Relaxed structures from a DFT study of interstitial H in amorphous In-W-Zn oxide (In:W:Zn = 3:1:2)

They can include metastable forms and reference structures, such as a clean host or a free molecule. Learned potentials proposed many of the starting structures, and made any amorphous part.

A periodic cell (HIn30O95W10Zn20, charge +1), relaxed in r2SCAN:
156
Lattice="12.6122 0 0 0 12.6122 0 0 0 12.6122" pbc="T T T"
Zn 8.363 2.122 0.143
Zn 12.291 6.225 0.101
O 9.993 11.853 0.208
O 0.068 0.049 0.315
O 1.14 7.505 0.283
O 5.99 10.9 0.434
Zn 4.183 10.074 0.537
O 7.457 3.805 0.71
H 8.116 8.269 0.74
O 10.321 6.868 0.777
O 0.92 10.284 0.838
In 8.196 10.845 0.772
Zn 2.749 6.406 0.872
O 2.388 4.394 0.963
In 8.899 5.344 0.95
W 1.833 12.445 1.034
Zn 5.826 0.272 1.172
In 11.464 10.545 1.242
In 10.943 0.941 1.286
O 2.2 1.536 1.297
O 5.066 2.229 1.285
O 7.213 6.582 1.528
O 3.392 11.477 1.597
O 3.975 8.562 1.759
O 8.923 1.367 1.997
Zn 1.102 8.604 2.002
O 11.997 2.524 2.135
O 12.295 5.63 2.076
O 9.573 9.854 2.214
Zn 3.396 2.696 2.356
In 6.161 3.773 2.392
O 9.94 4.285 2.432
Zn 10.423 7.964 2.352
O 7.312 12.042 2.513
O 2.328 6.885 2.77
O 11.195 12.071 2.805
W 11.84 4.141 2.893
O 11.97 8.969 2.907
O 1.338 12.147 2.864
O 4.327 4.266 3.217
O 7.178 8.851 3.167
O 5.327 6.934 3.437
O 9.15 6.871 3.384
O 6.682 2.012 3.453
W 7.336 7.082 3.499
W 3.847 7.979 3.463
W 8.161 1 3.617
O 1.026 3.976 3.62
O 2.102 9.291 3.718
O 7.157 5.046 3.805
In 3.029 11.215 3.774
In 6.312 10.684 3.874
O 4.844 12.12 3.866
O 3.25 1.744 4.091
Zn 8.943 4.3 4.179
In 10.204 10.352 4.159
O 4.532 9.447 4.301
In 12.556 12.441 4.378
O 9.191 2.278 4.479
In 1.563 5.817 4.48
O 11.289 4.4 4.644
O 9.043 12.136 4.597
O 12.579 7.021 5
In 0.481 9.045 5.029
In 1.681 2.519 5.098
O 3.297 6.922 5.107
In 4.929 1.105 5.213
In 4.497 4.626 5.22
O 7.026 0.517 5.287
O 12.408 1.655 5.25
O 11.92 10.703 5.27
O 7.288 7.295 5.362
O 9.887 8.557 5.423
O 1.893 11.932 5.528
Zn 10.743 2.615 5.612
In 10.655 6.585 5.604
O 6.89 10.538 5.843
O 2.409 4.356 5.894
O 9.197 5.19 5.917
O 5.317 2.905 6.147
In 8.174 8.976 6.528
W 8.235 12.269 6.549
In 7.37 5.536 6.781
O 5.262 5.62 6.856
O 1.579 8.517 6.856
O 9.293 10.851 6.879
O 4.233 12.5 6.866
O 9.222 0.996 7.047
O 2.251 1.736 7.057
In 3.569 7.301 7.217
W 2.247 12.472 7.274
O 10.763 2.948 7.441
O 4.926 8.819 7.486
In 5.423 10.82 7.6
O 11.668 6.414 7.658
O 0.394 12.483 7.749
O 1.801 6.267 7.828
O 11.945 9.113 7.878
O 7.003 12.317 7.921
In 1.98 4.209 8.007
Zn 12.148 1.693 8.076
W 0.404 7.693 8.088
O 2.704 10.892 8.076
In 5.657 3.245 8.159
O 7.598 3.89 8.199
Zn 11.306 4.622 8.306
O 7.356 9.521 8.369
Zn 9.114 2.598 8.524
O 7.767 6.634 8.489
Zn 12.072 10.906 8.657
O 0.277 3.486 8.823
O 3.772 3.762 8.894
In 6.179 7.858 8.944
O 2.477 0.477 9.348
O 4.254 6.915 9.291
Zn 8.847 10.222 9.403
O 10.438 11.205 9.541
O 5.486 1.897 9.805
Zn 3.5 1.969 9.798
O 10.033 4.157 9.765
Zn 8.404 5.264 9.771
O 0.897 7.962 9.774
O 5.214 11.231 9.808
O 11.603 1.171 9.948
O 8.543 1.379 9.908
O 9.39 8.441 10.039
In 6.782 0.269 10.098
In 3.117 11.142 10.151
Zn 4.156 5.226 10.285
O 0.813 10.867 10.252
In 0.74 0.311 10.726
O 2.183 5.046 10.745
In 9.908 0.103 10.81
In 11.49 3.12 10.89
O 11.216 6.631 10.938
O 7.928 11.249 10.944
O 5.96 4.713 10.954
Zn 3.918 7.884 10.959
O 5.985 8.275 11.016
Zn 6.301 10.165 11.182
O 0.943 2.279 11.382
W 10.022 7.785 11.532
O 3.139 9.513 11.51
O 3.457 2.837 11.571
O 8.486 6.241 11.575
In 0.881 9.203 11.59
In 5.605 2.853 11.886
O 2.547 12.28 11.932
W 1.861 3.795 11.964
O 11.229 9.095 12.118
O 6.8 1.089 12.194
O 10.211 2.021 12.225
O 12.601 4.392 12.164
In 6.34 6.482 12.154
O 4.224 6.454 12.266
O 8.43 8.811 12.61

A periodic cell (HIn30O95W10Zn20, charge +1), relaxed in HSE06:
156
Lattice="12.6122 0 0 0 12.6122 0 0 0 12.6122" pbc="T T T"
Zn 12.289 6.255 0.094
O 8.435 8.831 0.052
Zn 8.354 2.154 0.169
O 9.994 11.855 0.215
O 1.149 7.529 0.26
O 0.106 0.099 0.358
O 5.994 10.881 0.46
Zn 4.188 10.013 0.555
O 7.503 3.836 0.738
H 8.055 8.266 0.739
O 10.337 6.88 0.764
O 0.906 10.324 0.803
In 8.204 10.847 0.806
O 2.34 4.45 0.851
Zn 2.782 6.454 0.863
In 8.889 5.4 0.991
W 1.858 12.424 1.057
Zn 5.868 0.272 1.158
In 10.95 0.941 1.295
O 5.102 2.227 1.278
In 11.462 10.556 1.256
O 2.29 1.478 1.388
O 7.179 6.614 1.507
O 3.363 11.402 1.607
O 3.884 8.474 1.73
Zn 1.132 8.636 1.934
O 8.927 1.35 2.004
O 12.321 5.574 2.035
O 11.991 2.548 2.114
Zn 10.389 8.001 2.34
O 9.57 9.894 2.259
Zn 3.48 2.656 2.406
In 6.198 3.807 2.37
O 9.961 4.319 2.422
O 7.278 12.058 2.514
O 2.36 6.793 2.795
O 11.981 8.963 2.822
O 11.213 12.087 2.793
W 11.846 4.137 2.897
O 1.363 12.137 2.896
O 4.374 4.3 3.168
O 7.146 8.864 3.181
O 9.106 6.911 3.336
O 6.703 2.056 3.443
O 5.312 6.953 3.451
W 7.312 7.104 3.506
W 3.814 7.94 3.467
W 8.151 1.037 3.613
O 0.99 3.973 3.703
O 2.062 9.251 3.659
O 7.192 5.08 3.766
In 3.008 11.132 3.777
In 6.266 10.718 3.862
O 4.767 12.138 3.888
Zn 8.979 4.338 4.18
O 4.503 9.464 4.207
In 10.14 10.396 4.199
O 3.385 2.04 4.295
In 12.561 12.412 4.37
O 9.174 2.287 4.479
In 1.586 5.811 4.532
O 11.237 4.362 4.637
O 9.026 12.176 4.567
O 12.523 6.96 4.869
In 0.377 8.984 4.859
O 3.201 7.088 5.126
In 1.639 2.533 5.201
In 4.453 4.261 5.209
O 11.899 10.675 5.212
O 7 0.495 5.251
In 4.89 0.989 5.346
O 12.415 1.614 5.25
O 7.282 7.309 5.354
O 9.896 8.54 5.418
O 1.894 11.855 5.545
Zn 10.747 2.592 5.617
In 10.67 6.577 5.653
O 6.877 10.535 5.814
O 9.179 5.23 5.929
O 2.41 4.37 5.962
O 5.426 2.761 6.248
In 8.176 8.986 6.488
W 8.201 12.27 6.516
O 5.24 5.533 6.671
In 7.338 5.53 6.762
O 1.255 8.653 6.792
O 9.294 10.872 6.764
O 4.224 12.365 6.916
O 9.157 1.006 7.005
O 2.318 1.6 7.027
In 3.779 7.141 7.184
W 2.199 12.38 7.285
O 10.778 2.913 7.453
O 4.979 8.765 7.505
O 11.762 6.397 7.626
In 5.443 10.765 7.627
O 1.896 6.42 7.767
O 0.378 12.448 7.757
O 7.005 12.289 7.908
Zn 12.18 1.693 8.113
In 2.011 4.423 8.133
W 0.37 7.793 8.104
O 2.663 10.838 8.131
In 5.713 3.196 8.225
O 7.604 3.912 8.204
O 11.735 9.047 8.186
Zn 11.351 4.598 8.298
O 7.396 9.526 8.33
Zn 9.117 2.606 8.516
O 7.769 6.619 8.459
O 0.349 3.486 8.751
Zn 12.045 10.908 8.755
O 3.815 3.758 8.852
In 6.263 7.885 8.989
O 4.391 6.839 9.271
O 2.453 0.455 9.366
Zn 8.841 10.247 9.42
O 10.374 11.306 9.505
Zn 3.474 1.974 9.734
O 1.052 8.04 9.738
O 5.465 1.851 9.822
O 10.068 4.17 9.757
Zn 8.457 5.299 9.767
O 5.223 11.213 9.815
O 8.535 1.387 9.899
O 11.629 1.194 9.987
In 6.795 0.257 10.095
O 9.314 8.471 10.102
In 3.13 11.158 10.171
Zn 4.213 5.194 10.319
O 0.782 10.908 10.305
O 2.179 5.038 10.593
In 9.895 0.138 10.832
In 0.758 0.335 10.779
In 11.452 3.118 10.924
O 11.21 6.712 10.898
Zn 3.923 7.874 10.882
O 5.985 4.659 11.014
O 6.004 8.275 11.031
O 7.916 11.264 10.957
Zn 6.3 10.173 11.218
O 0.93 2.301 11.438
O 3.433 2.871 11.518
W 10.014 7.811 11.55
O 3.163 9.507 11.483
O 8.492 6.261 11.588
In 0.898 9.215 11.567
In 5.565 2.808 11.885
W 1.845 3.845 11.875
O 12.601 4.458 12.042
O 2.567 12.291 11.961
O 11.21 9.118 12.13
O 6.814 1.101 12.183
O 10.202 2.008 12.236
O 4.22 6.439 12.195
In 6.334 6.468 12.151

A periodic cell (HIn30O95W10Zn20, charge -1), relaxed in r2SCAN:
156
Lattice="12.6122 0 0 0 12.6122 0 0 0 12.6122" pbc="T T T"
Zn 12.174 6.258 0.05
Zn 8.37 2.103 0.075
O 9.945 11.865 0.205
O 0.045 0.026 0.305
O 1.096 7.487 0.266
O 6.018 10.89 0.453
Zn 4.212 10.045 0.554
O 7.545 3.743 0.706
O 10.295 6.906 0.84
O 0.936 10.285 0.838
In 8.201 10.744 0.82
O 2.368 4.41 0.938
Zn 2.707 6.419 0.892
In 8.863 5.401 0.984
W 1.818 12.417 1.027
Zn 5.886 0.255 1.222
In 10.926 0.931 1.278
O 2.173 1.514 1.291
O 5.086 2.193 1.29
In 11.472 10.548 1.26
O 3.377 11.468 1.575
O 6.928 6.187 1.663
O 4 8.6 1.843
O 8.943 1.431 2.01
O 12.29 5.591 2.027
Zn 1.087 8.572 1.975
O 11.93 2.55 2.131
O 9.617 9.871 2.195
Zn 3.425 2.622 2.328
In 6.191 3.865 2.324
Zn 10.326 8 2.405
O 9.903 4.366 2.513
O 7.356 12.072 2.553
O 2.29 6.916 2.78
O 11.173 12.08 2.792
W 11.799 4.16 2.906
O 6.904 8.729 2.939
O 11.975 8.925 2.869
O 1.308 12.134 2.855
O 4.305 4.21 3.136
O 8.967 6.888 3.315
O 6.661 2.078 3.446
W 7.17 7.057 3.507
W 3.778 8.036 3.544
W 8.165 1.087 3.615
O 1.009 3.97 3.601
O 5.159 6.838 3.605
O 2.066 9.343 3.72
In 3.027 11.247 3.768
O 4.885 12.082 3.796
In 6.385 10.649 3.922
O 3.187 1.627 4.029
O 6.988 4.998 4.037
Zn 8.855 4.372 4.226
In 10.031 10.43 4.213
O 4.511 9.47 4.39
H 8.253 9.98 4.38
In 12.518 12.43 4.373
O 9.141 2.406 4.499
In 1.566 5.8 4.478
O 11.317 4.427 4.687
O 9.119 12.395 4.666
O 12.566 6.978 4.943
In 0.349 9.014 4.911
In 1.687 2.526 5.049
In 4.911 1.088 5.127
In 4.624 4.656 5.097
O 12.399 1.661 5.221
O 3.134 7.078 5.171
O 11.828 10.698 5.228
O 6.997 0.579 5.294
O 7.218 7.374 5.343
O 9.986 8.47 5.533
O 1.863 11.927 5.518
Zn 10.737 2.649 5.588
In 10.704 6.542 5.707
O 2.48 4.356 5.823
O 9.183 5.222 5.953
O 6.71 10.648 5.976
O 5.165 2.881 6.088
In 8.166 9.069 6.393
W 8.164 12.355 6.576
In 7.346 5.504 6.809
O 5.234 5.683 6.771
O 1.378 8.6 6.841
O 9.241 10.929 6.811
O 4.194 12.551 6.837
O 2.195 1.741 7.023
O 9.143 1.047 7.16
In 3.647 7.223 7.244
W 2.23 12.482 7.255
O 10.778 2.929 7.429
O 4.882 8.819 7.6
In 5.34 10.841 7.627
O 11.73 6.382 7.689
O 0.373 12.45 7.731
O 1.836 6.288 7.798
O 7.517 3.695 7.904
In 2.017 4.225 7.923
O 6.943 12.379 7.964
Zn 12.155 1.675 8.054
In 5.616 3.074 8.084
W 0.402 7.74 8.123
O 11.808 9.054 8.127
O 2.732 10.906 8.06
Zn 11.383 4.576 8.274
O 7.42 9.452 8.31
Zn 9.068 2.654 8.53
O 7.729 6.492 8.584
Zn 12.06 10.909 8.688
O 0.344 3.458 8.775
O 3.779 3.726 8.851
In 6.237 7.86 8.976
O 2.439 0.48 9.325
O 4.32 6.856 9.312
Zn 8.863 10.18 9.363
O 10.401 11.246 9.499
O 10.06 4.167 9.721
O 5.437 1.854 9.815
Zn 3.447 1.972 9.802
O 1.061 7.987 9.772
O 5.187 11.225 9.818
O 11.586 1.169 9.924
Zn 8.783 5.58 9.903
O 8.522 1.452 9.978
O 9.405 8.398 9.998
In 6.781 0.271 10.106
In 3.094 11.14 10.153
Zn 4.171 5.17 10.255
O 0.809 10.875 10.252
In 0.717 0.319 10.73
O 2.216 5.046 10.722
In 9.871 0.098 10.808
In 11.484 3.108 10.886
Zn 3.901 7.883 10.921
O 7.921 11.248 10.857
O 5.981 8.293 11.029
O 5.835 4.676 11.107
O 11.025 6.627 11.067
Zn 6.324 10.171 11.192
O 0.901 2.282 11.387
O 3.147 9.519 11.52
O 3.404 2.793 11.576
W 9.907 7.985 11.638
In 0.882 9.192 11.586
O 8.367 6.291 11.677
In 5.563 2.792 11.904
W 1.839 3.816 11.946
O 2.526 12.291 11.914
O 12.604 4.42 12.107
O 11.278 9.186 12.084
O 6.792 1.052 12.197
O 10.233 2.017 12.214
In 6.272 6.489 12.21
O 4.179 6.567 12.325
O 8.528 8.844 12.566

A periodic cell (HIn30O95W10Zn20, charge -1), relaxed in HSE06:
156
Lattice="12.6122 0 0 0 12.6122 0 0 0 12.6122" pbc="T T T"
Zn 12.122 6.279 0.009
O 8.499 8.869 0.026
Zn 8.342 2.146 0.103
O 1.063 7.497 0.247
O 9.939 11.863 0.203
O 0.047 0.034 0.336
O 6.027 10.9 0.445
Zn 4.218 10.03 0.55
O 7.594 3.787 0.77
O 2.332 4.444 0.841
O 10.309 6.94 0.848
O 0.918 10.288 0.821
Zn 2.693 6.446 0.86
In 8.194 10.782 0.856
W 1.818 12.398 1.033
In 8.834 5.479 1.061
Zn 5.904 0.262 1.198
In 10.914 0.928 1.289
O 2.2 1.469 1.322
O 5.093 2.184 1.275
In 11.471 10.56 1.253
O 3.35 11.43 1.574
O 6.864 6.213 1.676
O 3.99 8.596 1.859
O 8.928 1.395 2.019
O 12.292 5.541 1.986
Zn 1.07 8.569 1.959
O 11.895 2.566 2.134
O 9.621 9.909 2.192
In 6.187 3.903 2.297
Zn 3.477 2.549 2.373
Zn 10.295 8.029 2.428
O 9.913 4.408 2.538
O 7.323 12.067 2.562
O 2.309 6.889 2.779
O 11.962 8.932 2.841
O 11.181 12.091 2.793
W 11.795 4.162 2.915
O 1.31 12.105 2.86
O 6.872 8.752 3.002
O 4.318 4.192 3.134
O 8.906 6.895 3.254
O 6.672 2.114 3.418
W 7.129 7.073 3.537
W 3.752 8.031 3.548
W 8.14 1.12 3.621
O 0.986 3.98 3.644
O 5.142 6.853 3.624
O 2.03 9.302 3.708
In 3 11.189 3.763
O 4.829 12.066 3.811
In 6.343 10.669 3.921
O 6.974 5.014 4.027
O 3.178 1.642 4.082
Zn 8.847 4.393 4.239
In 10.03 10.508 4.178
O 4.467 9.468 4.388
H 8.323 9.923 4.402
In 12.541 12.429 4.367
O 9.127 2.408 4.495
In 1.602 5.798 4.49
O 11.301 4.414 4.695
O 9.084 12.411 4.654
O 12.569 6.939 4.887
In 0.274 8.985 4.865
In 1.684 2.543 5.092
In 4.686 4.573 5.092
In 4.849 1.014 5.192
O 12.417 1.649 5.209
O 3.123 7.117 5.187
O 11.817 10.704 5.183
O 6.961 0.576 5.259
O 7.241 7.377 5.347
O 10.061 8.422 5.548
O 1.859 11.851 5.526
Zn 10.748 2.639 5.592
In 10.749 6.5 5.736
O 2.514 4.362 5.834
O 6.741 10.644 5.941
O 9.183 5.243 5.96
O 5.164 2.818 6.099
In 8.247 9.082 6.342
W 8.141 12.359 6.543
O 5.291 5.656 6.723
O 1.218 8.651 6.813
O 9.249 10.973 6.794
In 7.396 5.506 6.889
O 4.188 12.447 6.852
O 2.252 1.633 6.983
O 9.068 1.074 7.115
In 3.769 7.188 7.227
W 2.2 12.411 7.248
O 10.793 2.887 7.44
O 4.941 8.801 7.629
In 5.375 10.808 7.621
O 11.808 6.345 7.693
O 0.369 12.419 7.727
O 1.915 6.381 7.782
O 7.51 3.668 7.882
In 2.068 4.347 7.94
O 6.933 12.359 7.939
Zn 12.186 1.66 8.074
In 5.634 3.041 8.073
W 0.394 7.764 8.138
O 2.699 10.865 8.09
O 7.479 9.428 8.242
Zn 11.447 4.519 8.286
O 11.744 8.995 8.272
Zn 9.075 2.672 8.536
O 0.442 3.43 8.672
O 7.808 6.47 8.652
Zn 12.062 10.888 8.743
O 3.813 3.733 8.814
In 6.336 7.863 8.999
O 2.416 0.461 9.328
O 4.426 6.827 9.291
Zn 8.864 10.226 9.322
O 10.395 11.288 9.491
Zn 3.424 1.978 9.724
O 10.113 4.152 9.722
O 5.418 1.834 9.793
O 1.112 8.011 9.761
O 5.191 11.225 9.807
O 11.603 1.175 9.95
O 8.53 1.444 9.961
Zn 9.021 5.725 10.001
In 6.789 0.282 10.078
O 9.319 8.469 10.087
In 3.106 11.155 10.152
Zn 4.205 5.165 10.253
O 0.798 10.891 10.286
O 2.22 5.036 10.626
In 9.859 0.103 10.814
In 0.728 0.332 10.755
O 7.915 11.274 10.826
In 11.439 3.079 10.939
Zn 3.936 7.902 10.856
O 10.854 6.616 11.033
O 6.004 8.306 11.022
O 5.794 4.643 11.202
Zn 6.331 10.192 11.188
O 0.855 2.295 11.435
O 3.349 2.784 11.519
O 3.163 9.526 11.495
In 0.907 9.202 11.576
W 9.85 8.038 11.699
O 8.325 6.337 11.753
In 5.487 2.746 11.884
W 1.815 3.845 11.872
O 2.518 12.285 11.927
O 12.595 4.477 11.995
O 11.261 9.177 12.091
O 6.786 1.08 12.171
O 10.204 1.996 12.234
In 6.244 6.488 12.223
O 4.163 6.609 12.289

A periodic cell (In30O95W10Zn20), relaxed in r2SCAN:
155
Lattice="12.6122 0 0 0 12.6122 0 0 0 12.6122" pbc="T T T"
Zn 12.204 6.266 0.048
Zn 8.368 2.155 0.111
O 9.966 11.858 0.22
O 0.061 0.048 0.297
O 1.109 7.513 0.283
O 6.023 10.907 0.418
Zn 4.21 10.086 0.521
O 7.529 3.816 0.74
In 8.205 10.768 0.837
O 2.397 4.402 0.95
Zn 2.709 6.421 0.866
O 10.32 6.937 0.856
O 0.944 10.305 0.852
In 8.906 5.425 0.986
W 1.834 12.447 1.01
Zn 5.875 0.286 1.161
In 10.936 0.948 1.266
O 2.192 1.542 1.268
O 5.092 2.239 1.283
In 11.477 10.572 1.274
O 3.401 11.495 1.568
O 7.071 6.406 1.657
O 4.047 8.628 1.812
O 8.927 1.393 1.99
O 12.311 5.616 2.033
Zn 1.069 8.601 2.002
O 11.977 2.539 2.122
Zn 3.414 2.695 2.32
O 9.567 9.904 2.305
In 6.192 3.837 2.373
Zn 10.344 8.038 2.401
O 9.939 4.329 2.481
O 7.312 12.06 2.514
O 2.326 6.935 2.762
O 11.209 12.109 2.812
O 1.341 12.164 2.845
W 11.838 4.157 2.881
O 11.963 9.001 2.921
O 4.33 4.273 3.172
O 7.136 8.835 3.182
O 6.684 2.044 3.441
O 9.094 6.855 3.392
O 5.278 6.934 3.539
W 7.289 7.07 3.519
W 3.829 8.03 3.491
W 8.166 1.039 3.605
O 1.046 3.986 3.58
O 2.1 9.327 3.715
In 3.033 11.252 3.75
O 4.859 12.134 3.82
In 6.308 10.691 3.862
O 3.221 1.695 4.022
O 7.087 5.02 3.968
Zn 8.922 4.333 4.213
In 10.218 10.398 4.234
O 4.512 9.484 4.362
In 12.58 12.476 4.369
O 9.197 2.308 4.479
In 1.561 5.826 4.452
O 9.042 12.181 4.576
O 11.351 4.436 4.655
O 12.604 7.053 4.997
In 0.503 9.072 5.045
In 1.714 2.546 5.057
O 3.25 6.962 5.122
In 4.925 1.123 5.154
O 12.434 1.687 5.244
In 4.548 4.716 5.153
O 7.031 0.556 5.293
O 11.96 10.743 5.291
O 7.28 7.289 5.401
O 9.904 8.553 5.395
O 1.911 11.95 5.511
Zn 10.769 2.659 5.585
In 10.691 6.599 5.602
O 6.877 10.552 5.828
O 2.427 4.382 5.85
O 9.246 5.217 5.937
O 5.176 2.925 6.08
In 8.167 8.975 6.475
W 8.236 12.277 6.527
In 7.384 5.499 6.782
O 5.253 5.654 6.846
O 9.307 10.841 6.768
O 4.251 12.521 6.834
O 1.6 8.533 6.877
O 2.271 1.752 7.025
O 9.254 0.96 7.054
In 3.596 7.29 7.223
W 2.266 12.493 7.256
O 10.759 2.937 7.423
O 4.948 8.814 7.51
In 5.41 10.822 7.588
O 11.69 6.415 7.655
O 0.411 12.486 7.724
O 1.815 6.268 7.839
O 7.548 3.706 7.884
In 2 4.2 7.945
O 11.954 9.11 7.864
O 7.016 12.296 7.908
Zn 12.134 1.678 8.053
In 5.612 3.191 8.078
W 0.422 7.697 8.093
O 2.74 10.909 8.051
Zn 11.351 4.603 8.244
O 7.401 9.479 8.334
Zn 9.077 2.642 8.493
O 7.779 6.543 8.538
Zn 12.088 10.905 8.641
O 0.304 3.471 8.773
O 3.769 3.763 8.876
In 6.221 7.837 8.951
O 2.475 0.487 9.322
O 4.278 6.919 9.3
Zn 8.872 10.202 9.374
O 10.442 11.23 9.487
O 10.065 4.187 9.717
O 5.469 1.899 9.778
Zn 3.484 1.981 9.794
O 0.895 7.965 9.783
O 5.217 11.238 9.79
O 11.592 1.172 9.927
O 8.553 1.419 9.896
Zn 8.794 5.605 9.882
O 9.448 8.43 9.997
In 6.79 0.299 10.063
In 3.124 11.151 10.135
O 0.827 10.875 10.231
Zn 4.159 5.224 10.259
In 0.733 0.321 10.705
In 9.883 0.091 10.796
O 2.214 5.065 10.754
O 7.943 11.289 10.846
In 11.492 3.122 10.872
Zn 3.938 7.911 10.949
O 6.009 8.305 11.007
O 5.856 4.727 11.068
O 11.047 6.649 11.087
Zn 6.354 10.188 11.163
O 0.924 2.29 11.355
O 3.145 9.535 11.507
O 3.425 2.809 11.568
W 9.927 8.002 11.642
In 0.883 9.22 11.598
O 8.404 6.318 11.668
In 5.574 2.846 11.885
O 2.542 12.295 11.905
W 1.851 3.81 11.956
O 0 4.408 12.134
O 11.293 9.203 12.117
O 6.805 1.11 12.168
O 10.217 2.027 12.203
In 6.314 6.52 12.208
O 4.215 6.576 12.333
O 8.564 8.883 12.583

A periodic cell (HIn30O95W10Zn20, charge +1), relaxed in r2SCAN:
156
Lattice="12.6122 0 0 0 12.6122 0 0 0 12.6122" pbc="T T T"
Zn 8.356 2.107 0.122
O 8.552 8.907 0.098
O 9.979 11.853 0.153
O 0.053 0.023 0.306
O 1 7.502 0.315
O 5.914 10.952 0.299
Zn 4.157 10.093 0.527
In 8.074 10.978 0.576
O 7.495 3.771 0.714
O 10.363 6.815 0.737
In 8.868 5.371 0.906
Zn 2.632 6.457 0.867
O 0.942 10.287 0.904
O 2.39 4.416 0.988
W 1.823 12.469 1.032
Zn 5.748 0.318 1.151
In 11.426 10.53 1.182
In 10.932 0.924 1.268
O 2.16 1.57 1.264
O 5.053 2.249 1.271
O 7.064 6.361 1.645
O 3.398 11.535 1.586
O 3.981 8.7 1.873
O 8.913 1.31 1.958
Zn 1.035 8.665 2.132
H 8.98 9.18 2.075
O 11.927 2.495 2.2
Zn 3.392 2.726 2.327
O 9.294 10.079 2.253
In 6.197 3.828 2.39
O 7.185 12.079 2.426
O 9.939 4.364 2.45
O 12.212 5.823 2.491
Zn 10.929 7.34 2.485
O 2.277 6.995 2.762
O 11.741 9.02 2.761
O 11.175 11.997 2.766
O 1.338 12.188 2.862
W 11.782 4.113 2.982
O 4.342 4.275 3.175
O 7.109 8.812 3.179
O 9.128 6.951 3.297
O 6.658 2.013 3.411
O 1.048 3.984 3.505
O 5.283 6.934 3.493
W 7.335 7.041 3.48
W 3.836 8.007 3.523
W 8.116 0.967 3.569
In 6.296 10.674 3.819
In 3.001 11.211 3.765
O 7.166 5.018 3.942
O 2.021 9.316 3.857
O 4.816 12.087 3.871
O 3.194 1.691 4.011
In 10.279 10.226 4.13
Zn 8.972 4.284 4.254
In 12.529 12.403 4.341
O 9.155 2.258 4.415
In 1.457 5.87 4.384
O 4.495 9.439 4.425
O 8.972 12.059 4.5
O 11.323 4.135 4.709
In 1.636 2.514 4.991
In 4.901 1.116 5.146
O 3.264 6.846 5.109
In 4.442 4.709 5.165
O 0.027 7.179 5.183
O 7.007 0.533 5.26
O 12.4 1.581 5.264
O 11.94 10.679 5.263
O 7.282 7.247 5.375
O 9.818 8.58 5.43
In 0.716 9.204 5.525
O 1.872 11.851 5.55
Zn 10.631 2.331 5.68
O 2.305 4.369 5.808
In 10.714 6.752 5.808
O 6.844 10.564 5.802
O 9.334 5.28 5.914
O 5.078 2.918 6.081
In 8.051 8.964 6.471
W 8.241 12.244 6.48
O 9.375 0.901 6.838
In 7.434 5.501 6.751
O 4.223 12.519 6.845
O 5.271 5.586 6.866
O 9.241 10.796 6.853
O 2.215 1.752 7
O 1.891 8.419 7.096
In 3.698 7.218 7.222
W 2.258 12.485 7.262
O 10.734 2.893 7.462
O 5.049 8.762 7.468
In 5.419 10.808 7.568
O 12.24 9.07 7.68
O 7.553 3.675 7.774
O 11.682 6.398 7.783
O 0.41 12.455 7.757
In 1.981 4.027 7.868
O 1.817 6.158 7.949
O 7.041 12.346 7.875
In 5.599 3.254 8.048
Zn 12.12 1.632 8.076
O 2.717 10.906 8.07
Zn 11.362 4.537 8.249
W 0.538 7.542 8.193
O 7.351 9.536 8.357
Zn 9.062 2.71 8.546
O 7.898 6.59 8.478
Zn 12.136 10.82 8.657
O 0.3 3.422 8.802
O 3.738 3.759 8.871
In 6.285 7.808 8.968
O 2.471 0.505 9.331
O 4.304 6.907 9.297
Zn 8.861 10.274 9.29
O 10.481 11.187 9.478
O 10.068 4.171 9.74
O 5.195 11.285 9.737
O 8.571 1.38 9.838
Zn 3.515 1.977 9.803
O 5.49 1.956 9.77
Zn 9.05 5.808 9.885
O 0.808 7.877 9.896
In 6.78 0.329 10.037
O 11.607 1.163 9.951
O 9.273 8.526 10.082
In 3.11 11.165 10.14
Zn 4.088 5.215 10.241
O 0.827 10.854 10.261
In 9.921 0.095 10.748
In 0.745 0.326 10.72
O 2.169 5.08 10.82
In 11.489 3.121 10.912
O 10.866 6.666 10.901
Zn 3.943 7.916 10.927
O 7.914 11.295 10.879
O 5.999 8.308 10.996
O 5.768 4.755 11.094
Zn 6.253 10.203 11.065
O 0.881 2.301 11.417
O 3.134 9.533 11.493
O 3.403 2.818 11.576
O 8.33 6.367 11.669
W 9.831 8.041 11.679
In 0.91 9.228 11.657
In 5.583 2.867 11.893
O 2.53 12.299 11.919
W 1.849 3.8 12.004
O 11.266 9.172 12.085
O 6.785 1.096 12.152
O 10.203 2.013 12.207
O 12.568 4.424 12.223
In 6.25 6.524 12.221
Zn 12.161 6.296 12.404
O 4.165 6.657 12.382
